Q: What does DFT (PBEsol) give for a (11-20)-oriented SnSc4C2Se surface in P-6m2, No. 187 (6.8 Å thick film)?
A: The E_surf is 1.50 J/m^2.

Task: estimate the MACE-MPA-0 (machine-learned potential) result for intermetallic La8Zn in I4/mmm, No. 139.
Answer: arithmetic mean of the Voigt and Reuss shear moduli 16.21 GPa, Hill-averaged Young's modulus 40.51 GPa, C11 49.24 GPa, C12 8.18 GPa, C13 21.12 GPa and C33 44.02 GPa

Task: estimate the r2SCAN+SOC result for a neutral vacant Y site in intermetallic YPt2Pd in P4/mmm, No. 123 (32 atoms per supercell).
Answer: near-Fermi-level density of states (DOS, window half-width ≈ 0.4 eV) 0.787 states/eV per atom

Task: estimate the hybrid DFT (HSE06) result for a (010)-oriented HfIn2SiO7 surface in Cm, No. 8 (4.4 Å thick film).
Answer: E_surf 1.18 J/m^2

Q: What does DFT (r2SCAN) give for a (10-10)-oriented intermetallic BaCa3Pd surface in P63/mmc, No. 194 (21.1 Å thick film)?
A: The mean nearest-neighbor separation is 3.111 Å, the vertical distance between the film's topmost and bottommost nuclei is 19.55 Å and the minimum interatomic distance is 2.832 Å.

Q: What does DFT (r2SCAN) give for a neutral vacant Ta site in intermetallic Mg3TaIr4 in P4/mmm, No. 123 (32 atoms per supercell)?
A: The average outward displacement of the defect's nearest neighbors is -0.003 Å and the maximum displacement of a host atom from its unrelaxed position is 0.070 Å.

Q: What does r2SCAN+SOC give for a Cu-for-Li substitution (site 1 of 2) in Li3HTeO4 in P21/m, No. 11 (1-in-12 replacement) (remark: doubtful: it includes the strain energy of another functional's geometry)?
A: The ΔE_sub is 3.39 eV.

Task: estimate the DFT (LDA) result for intermetallic ZnInAl10 in C2/m, No. 12.
Answer: optical reflectivity at a wavelength of 589 nm 90.71 %, refractive index n (λ = 589 nm) 1.241, 589 nm extinction coefficient 6.958, refractive index n (λ = 193 nm) 0.121 and 193 nm extinction coefficient 2.188